Formula & Case & Method & Remark & Result \\
\hline
InGaZnO₄ (amorphous, quench rate = 270 K/ps) & O atom (bonded to 1 In and 2 Ga; 2.72 Å from the defect) at an O vacancy (charge 0; the missing O was bonded to 3 In and 1 Ga; nearest metals In at 1.5 Å, In at 2.1 Å, In at 2.4 Å, Ga at 2.8 Å and In at 3.7 Å) & LAK on r2SCAN geometries & such values missed their lab check; a learned potential made the glass & electric quadrupole coupling constant C_Q of the O-17 nucleus 6.11 MHz \\
amorphous In-Ga oxide (In:Ga = 3:1) & O atom (bonded to 2 In and 1 Ga; 3.67 Å from the defect) at interstitial H (charge +1; as a hydroxyl; nearest metals In at 2.5 Å, In at 2.7 Å, In at 2.7 Å, In at 2.9 Å and In at 3.0 Å) & DFT (r2SCAN) & such values missed their lab check; a learned potential made the glass; includes a lasting rearrangement of the glass & electric quadrupole coupling constant C_Q of the O-17 nucleus 5.49 MHz; asymmetry parameter η of the electric field gradient tensor 0.52 \\
amorphous Ga-Zn mixed oxide with a molar Ga-to-Zn ratio of 1:5 & O atom (bonded to 4 Zn at 1.88 to 2.14 Å), sample 1, generated by quenching, no defect introduced & r2SCAN with semicore states & such values missed their lab check; a learned potential made the glass & electric quadrupole coupling constant C_Q of the O-17 nucleus 2.43 MHz \\
amorphous mixed oxide of indium, gallium and zinc in the atomic proportions 1:1:2 & O atom (bonded to 1 In, 1 Ga and 2 Zn; 3.32 Å from the defect) at interstitial H (charge +1; as a hydroxyl; nearest metals Zn at 2.5 Å, Zn at 2.6 Å, In at 2.7 Å, In at 2.8 Å and Ga at 2.9 Å) & DFT (r2SCAN) & such values missed their lab check; a learned potential made the glass; includes a lasting rearrangement of the glass & electric quadrupole coupling constant C_Q of the O-17 nucleus -2.96 MHz; asymmetry parameter η of the electric field gradient tensor 0.37 \\
amorphous In-Zn mixed oxide with a molar In-to-Zn ratio of 5:1 & O atom (bonded to 3 In and 1 Zn; 3.29 Å from the defect) at an O vacancy (charge 0; the missing O was bonded to 4 In; nearest metals In at 1.8 Å, In at 2.0 Å, In at 2.8 Å, In at 2.8 Å and In at 3.7 Å) & DFT (r2SCAN) & such values missed their lab check; a learned potential made the glass; the structure isn't a minimum in HSE06; it may ionize in a larger cell; includes a lasting rearrangement of the glass & electric quadrupole coupling constant C_Q of the O-17 nucleus 3.95 MHz; asymmetry parameter η of the electric field gradient tensor 0.81 \\
amorphous In-Ga mixed oxide with a molar In-to-Ga ratio of 2:1 & O atom (bonded to 2 In and 1 Ga; 3.49 Å from the defect) at interstitial H (charge -1; as H on metal; nearest metals In at 1.9 Å, In at 2.0 Å, In at 2.4 Å, Ga at 2.7 Å and Ga at 3.2 Å) & DFT (r2SCAN) & such values missed their lab check; a learned potential made the glass; usually not the lowest form at this charge & electric quadrupole coupling constant C_Q of the O-17 nucleus 6.11 MHz; asymmetry parameter η of the electric field gradient tensor 0.45 \\
In₂O₃ in the amorphous phase & O atom (bonded to 3 In; 3.86 Å from the defect) at interstitial H (charge +1; as a hydroxyl; nearest metals In at 2.7 Å, In at 2.7 Å, In at 2.8 Å, In at 3.1 Å and In at 3.3 Å) & LAK on r2SCAN geometries & such values missed their lab check; a learned potential made the glass; includes a lasting rearrangement of the glass & electric quadrupole coupling constant C_Q of the O-17 nucleus 4.03 MHz \\
amorphous In-Ga-Zn oxide (In:Ga:Zn = 3:1:2) & O atom (bonded to 3 In and 1 Zn; 3.77 Å from the defect) at interstitial H (charge -1; as H on metal; nearest metals Ga at 1.8 Å, In at 1.8 Å, Zn at 2.9 Å, In at 3.0 Å and In at 3.3 Å) & LAK on r2SCAN geometries & such values missed their lab check; a learned potential made the glass; usually not the lowest form at this charge & electric quadrupole coupling constant C_Q of the O-17 nucleus -1.18 MHz \\
amorphous mixed oxide of indium, gallium and zinc in the atomic proportions 1:3:6 & O atom (bonded to 1 In, 1 Ga and 1 Zn; 3.67 Å from the defect) at an O vacancy (charge 0; the missing O was bonded to 1 In, 1 Ga and 1 Zn; nearest metals Ga at 1.7 Å, In at 1.8 Å, Zn at 2.5 Å, Zn at 3.3 Å and Zn at 3.5 Å) & DFT (r2SCAN) & such values missed their lab check; a learned potential made the glass & electric quadrupole coupling constant C_Q of the O-17 nucleus 5.04 MHz; asymmetry parameter η of the electric field gradient tensor 0.40 \\
amorphous Ga-Zn mixed oxide with a molar Ga-to-Zn ratio of 5:1 & O atom (bonded to 3 Ga; 2.50 Å from the defect) at an O vacancy holding one H (charge -1; as H on metal; the missing O was bonded to 2 Ga and 1 Zn; nearest metals Ga at 1.2 Å, Ga at 1.8 Å, Zn at 2.5 Å, Ga at 3.3 Å and Ga at 3.3 Å) & DFT (r2SCAN) & such values missed their lab check; a learned potential made the glass; metals trap two of the electrons, and in HSE06 such forms are almost never as stable as charge +1 & electric quadrupole coupling constant C_Q of the O-17 nucleus 5.25 MHz; asymmetry parameter η of the electric field gradient tensor 0.67 \\
amorphous mixed oxide of indium, gallium and zinc in the atomic proportions 4:2:3 & O atom (bonded to 2 In, 1 Ga and 1 Zn; 2.87 Å from the defect) at interstitial H (charge -1; as a hydroxyl; nearest metals Ga at 2.2 Å, Zn at 2.2 Å, Ga at 2.5 Å, Zn at 2.6 Å and In at 3.1 Å) & DFT (r2SCAN) & such values missed their lab check; a learned potential made the glass; metals trap two of the electrons, and in HSE06 such forms are almost never as stable as charge +1; includes a lasting rearrangement of the glass & electric quadrupole coupling constant C_Q of the O-17 nucleus 2.12 MHz; asymmetry parameter η of the electric field gradient tensor 0.12 \\
amorphous Ga-Zn mixed oxide with a molar Ga-to-Zn ratio of 2:1 & O atom (bonded to 3 Ga at 1.83 to 2.03 Å), sample 1, generated by quenching, no defect introduced & LAK on r2SCAN geometries & such values missed their lab check; a learned potential made the glass & electric quadrupole coupling constant C_Q of the O-17 nucleus 5.51 MHz \\
amorphous mixed oxide of indium, gallium and zinc in the atomic proportions 1:3:2 & O atom (bonded to 2 In and 1 Ga at 1.81 to 2.24 Å), sample 4, generated by quenching, no defect introduced & LAK on r2SCAN geometries & such values missed their lab check; a learned potential made the glass & electric quadrupole coupling constant C_Q of the O-17 nucleus 4.29 MHz \\
amorphous In-Ga-Zn oxide (In:Ga:Zn = 2:2:1) & O atom (bonded to 3 Ga at 1.85 to 1.99 Å) (the higher in coupling of 2 such), defect-free, quenched sample 7 & LAK on r2SCAN geometries & such values missed their lab check; a learned potential made the glass & electric quadrupole coupling constant C_Q of the O-17 nucleus 5.34 MHz \\
amorphous mixed oxide of indium, gallium and zinc in the atomic proportions 10:1:1 & O atom (bonded to 3 In and 1 Ga; 3.49 Å from the defect) at interstitial H (charge +1; as a hydroxyl; nearest metals Zn at 2.2 Å, In at 2.6 Å, In at 2.7 Å, In at 2.8 Å and In at 2.9 Å) & HSE06 on r2SCAN geometries & such values missed their lab check; a learned potential made the glass & electric quadrupole coupling constant C_Q of the O-17 nucleus -1.88 MHz \\
amorphous In-Ga oxide (In:Ga = 1:5) & O atom (bonded to 1 In and 2 Ga; 2.70 Å from the defect) at interstitial H (charge -1; as H on metal; nearest metals Ga at 1.7 Å, Ga at 1.8 Å, Ga at 2.3 Å, Ga at 2.8 Å and In at 3.3 Å) & HSE06 on r2SCAN geometries & such values missed their lab check; a learned potential made the glass; usually not the lowest form at this charge & electric quadrupole coupling constant C_Q of the O-17 nucleus 5.53 MHz \\
amorphous mixed oxide of indium, gallium and zinc in the atomic proportions 5:1:3 & O atom (bonded to 2 In and 2 Zn; 3.59 Å from the defect) (the higher in coupling of 2 such) at interstitial H (charge +1; as a hydroxyl; nearest metals Zn at 2.6 Å, In at 2.8 Å, Zn at 2.8 Å, In at 2.9 Å and Ga at 3.0 Å) & HSE06 on r2SCAN geometries & such values missed their lab check; a learned potential made the glass; includes a lasting rearrangement of the glass; the sign means little, as η is near 1 & electric quadrupole coupling constant C_Q of the O-17 nucleus 2.50 MHz \\
amorphous mixed oxide of indium, gallium and zinc in the atomic proportions 5:1:6 & O atom (bonded to 2 In and 1 Zn; 2.69 Å from the defect) at an O vacancy holding one H (charge -1; as H on metal; the missing O was bonded to 1 In, 1 Ga and 1 Zn; nearest metals Ga at 1.8 Å, Zn at 2.1 Å, In at 2.7 Å, In at 3.0 Å and Zn at 3.0 Å) & DFT (r2SCAN) & such values missed their lab check; a learned potential made the glass; it may ionize in a larger cell; metals trap two of the electrons, and in HSE06 such forms are almost never as stable as charge +1; includes a lasting rearrangement of the glass & electric quadrupole coupling constant C_Q of the O-17 nucleus 5.32 MHz; asymmetry parameter η of the electric field gradient tensor 0.28 \\